With transition-state theory on r²SCAN+rVV10, we obtain for MoO2Cl2 adsorbed on a full inhibitor layer of aniline (bound by aniline → C6H6N* + H*; 1.7 per nm²) on clean amorphous HfO<sub>2</sub> (supercell area 1.19 nm², p<sub>gas</sub> = 10 Pa) (remark: not checked against measurements; one patch of a glass that a learned potential made; with estimated vibrations) a log10 of the equilibrium fractional coverage by the intact molecule at 400 °C, ignoring reactions of -1.7.
Calculations on Mo(CO)6 adsorbed on a full inhibitor layer of HCOOH (bound by HCOOH → CHO2* + ½ H2; 5.6 per nm²) on bare (100) face of TiN (supercell area 1.78 nm², p<sub>gas</sub> = 10 Pa) with transition-state theory on rev-vdW-DF2//r²SCAN+rVV10 (remark: not checked against measurements; its electronic state is in doubt; with estimated vibrations) yield a log10 of the equilibrium fractional coverage by the intact molecule at 250 °C, ignoring reactions of -11.1.
With transition-state theory on r²SCAN+rVV10, we obtain for tricarbonyl(trimethylenemethane)ruthenium adsorbed on a full inhibitor layer of isopropanol (bound by iPrOH → C3H7O* + ½ H2; 3.4 per nm²), less one molecule per cell, on clean Cu(111) (supercell area 1.48 nm², p<sub>gas</sub> = 10 Pa) (remark: not checked against measurements; it binds more strongly between the inhibitors; rates may be too high at low temperature; the inhibitors move aside, over an unknown barrier; with estimated vibrations) a log10 of the equilibrium fractional coverage by the intact molecule at 250 °C, ignoring reactions of -10.3.
With transition-state theory on ωB97M-V//r²SCAN+rVV10, we obtain for tricarbonyl(2,3-dimethylbutadiene)ruthenium adsorbed on amorphous Si<sub>3</sub>N<sub>4</sub> with 4.3 × 10¹⁴ F/cm² and 4.3 × 10¹⁴ NH/cm² (supercell area 1.16 nm², p<sub>gas</sub> = 10 Pa) (remark: not checked against measurements; one patch of a glass that a learned potential made; the slab has a lower form) a log10 of the equilibrium fractional coverage by the intact molecule at 250 °C, ignoring reactions of -6.4.
Calculations on Mo(C6H6)2 adsorbed on amorphous MoO<sub>3</sub> with 4.1 OH/nm² (model of the native oxide on Mo) (supercell area 1.46 nm², p<sub>gas</sub> = 10 Pa) with transition-state theory on HSE06-D3(BJ)//r²SCAN+rVV10 (remark: not checked against measurements; a structure isn't fully relaxed; one patch of a glass that a learned potential made) yield a log10 of the equilibrium fractional coverage by the intact molecule at 250 °C, ignoring reactions of 0.0.
With transition-state theory on rev-vdW-DF2//r²SCAN+rVV10, we obtain for dicarbonyl(methylcyclopentadienyl)(nitrosyl)molybdenum adsorbed on a full inhibitor layer of (dimethylamino)trimethylsilane (bound by SiMe3(NMe2) + H* → SiC3H9* + C2H7N; 2.8 per nm²), less one molecule per cell, on a-SiO<sub>2</sub> (4.1 OH/nm²) (supercell area 1.45 nm², p<sub>gas</sub> = 10 Pa) (remark: not checked against measurements; one patch of a glass that a learned potential made; the slab has a lower form; with estimated vibrations) a log10 of the equilibrium fractional coverage by the intact molecule at 250 °C, ignoring reactions of -8.5.
Calculations on bis(cyclopentadienyl)cobalt adsorbed on a full inhibitor layer of acetylacetone (enol) (bound by Hacac → C5H7O2* + ½ H2; 2.5 per nm²) on clean Ru(0001) (supercell area 1.57 nm², p<sub>gas</sub> = 10 Pa) with transition-state theory on optB88-vdW//r²SCAN+rVV10 (remark: not checked against measurements; with estimated vibrations) yield a log10 of the equilibrium fractional coverage by the intact molecule at 250 °C, ignoring reactions of -2.6.
Calculations on MoO2Cl2 adsorbed on a full inhibitor layer of aniline (bound by aniline → C6H6N* + H*; 3.6 per nm²), less one molecule per cell, on bare CoSi2(111), ending in a Si-Co-Si trilayer (1.10 nm² cell, gas at 10 Pa) with transition-state theory on r²SCAN+rVV10 (remark: not checked against measurements; with estimated vibrations) yield a log10 of the equilibrium fractional coverage by the intact molecule at 400 °C, ignoring reactions of 0.0.
Calculations on tetrakis(dimethylamido)hafnium adsorbed on a full inhibitor layer of butanethiol (bound by BuSH → C4H9S* + H*; 2.5 per nm²) on bare (100) face of TiC (supercell area 1.21 nm², p<sub>gas</sub> = 10 Pa) with transition-state theory on r²SCAN+rVV10 (remark: not checked against measurements; with estimated vibrations) yield a log10 of the equilibrium fractional coverage by the intact molecule at 250 °C, ignoring reactions of -7.3.
With transition-state theory on optB88-vdW//r²SCAN+rVV10, we obtain for Si2Cl6 adsorbed on a full inhibitor layer of butanethiol (bound by BuSH → C4H9S* + ½ H2; 6.1 per nm²), less one molecule per cell, on clean W(110) (supercell area 1.48 nm², p<sub>gas</sub> = 10 Pa) (remark: not checked against measurements; the reference layer relaxed to a lower form; with estimated vibrations) a log10 of the equilibrium fractional coverage by the intact molecule at 400 °C, ignoring reactions of -8.3.
Calculations on H2 adsorbed on amorphous WO3 with 4.1 OH per nm² (a model of tungsten's native oxide), carrying the product of O-H* + RuCpEt(CO)2 → O-Ru(C5H5)(CO)2* + C2H6 (supercell area 1.46 nm², p<sub>gas</sub> = 10 Pa) with transition-state theory on r²SCAN+rVV10 (remark: not checked against measurements; one patch of a glass that a learned potential made; the precursor's own reaction is doubtful) yield a log10 of the equilibrium fractional coverage by the intact molecule at 250 °C, ignoring reactions of -8.2.
Calculations on bis(acetylacetonato)dicarbonylruthenium adsorbed on clean Mo(110) (supercell area 1.54 nm², p<sub>gas</sub> = 10 Pa) with transition-state theory on rev-vdW-DF2//r²SCAN+rVV10 (remark: this method missed its lab check on desorption; the adsorbed molecule has a nearly broken bond) yield a log10 of the equilibrium fractional coverage by the intact molecule at 250 °C, ignoring reactions of 0.0.
Calculations on MoCl5 adsorbed on a full inhibitor layer of ethanol (bound by EtOH → C2H5O* + ½ H2; 5.4 per nm²) on clean Co(0001) (supercell area 1.47 nm², p<sub>gas</sub> = 10 Pa) with transition-state theory on rev-vdW-DF2//r²SCAN+rVV10 (remark: not checked against measurements; it binds more strongly between the inhibitors; the adsorbed precursor is ionized, so this holds only at about one per cell; with estimated vibrations) yield a log10 of the equilibrium fractional coverage by the intact molecule at 400 °C, ignoring reactions of -2.7.
Calculations on methoxo(methyl)bis(methylcyclopentadienyl)hafnium adsorbed on H/4H-SiC(0001) (one H on every first-layer Si) (supercell area 0.98 nm², p<sub>gas</sub> = 10 Pa) with transition-state theory on rev-vdW-DF2//r²SCAN+rVV10 (remark: not checked against measurements; on the hexagonally stacked one of this polytype's two terraces) yield a log10 of the equilibrium fractional coverage by the intact molecule at 250 °C, ignoring reactions of -9.2.
Calculations on MoO2Cl2 adsorbed on a full inhibitor layer of (dimethylamino)dimethyl(octyl)silane (bound by SiMe2(nOct)(NMe2) + H* → SiC10H23* + C2H7N; 2.7 per nm²), less one molecule per cell, on a-Al<sub>2</sub>O<sub>3</sub> (7.2 OH/nm²) (supercell area 1.11 nm², p<sub>gas</sub> = 10 Pa) with transition-state theory on r²SCAN+rVV10 (remark: not checked against measurements; it binds more strongly between the inhibitors; one patch of a glass that a learned potential made; rates may be too high at low temperature; the slab has a lower form; with estimated vibrations) yield a log10 of the equilibrium fractional coverage by the intact molecule at 400 °C, ignoring reactions of -9.5.
Calculations on MoCl5 adsorbed on a full inhibitor layer of butanethiol (bound by BuSH + OH* → C4H9S* + H2O; 3.8 per nm²) on disordered RuO<sub>2</sub> layer on Ru(0001), with 3.8 OH per nm² (a model of ruthenium's native oxide) (supercell area 1.57 nm², p<sub>gas</sub> = 10 Pa) with transition-state theory on optB88-vdW//r²SCAN+rVV10 (remark: not checked against measurements; its electronic state is in doubt; one patch of a glass that a learned potential made; the adsorbed precursor is ionized, so this holds only at about one per cell; with estimated vibrations) yield a log10 of the equilibrium fractional coverage by the intact molecule at 400 °C, ignoring reactions of -3.5.
With transition-state theory on r²SCAN+rVV10, we obtain for tetrakis(dimethylamido)hafnium adsorbed on a full inhibitor layer of (dimethylamino)trimethylsilane (bound by SiMe3(NMe2) + H* → SiC3H9* + C2H7N; 2.8 per nm²), less one molecule per cell, on hydroxylated wurtzite ZnO(0001), with 5.6 bridging OH per nm² (1.44 nm² cell, gas at 10 Pa) (remark: not checked against measurements; the polar slab has an unscreened field; with estimated vibrations) a log10 of the equilibrium fractional coverage by the intact molecule at 250 °C, ignoring reactions of -2.1.
With transition-state theory on r²SCAN+rVV10, we obtain for tetrakis(dimethylamido)zirconium adsorbed on a full inhibitor layer of butanethiol (bound by BuSH + OH* → C4H9S* + H2O; 3.0 per nm²) on hydroxylated m-ZrO<sub>2</sub>(-111) with 4.5 bridging OH/nm² (supercell area 1.33 nm², p<sub>gas</sub> = 10 Pa) (remark: not checked against measurements; with estimated vibrations) a log10 of the equilibrium fractional coverage by the intact molecule at 250 °C, ignoring reactions of -12.4.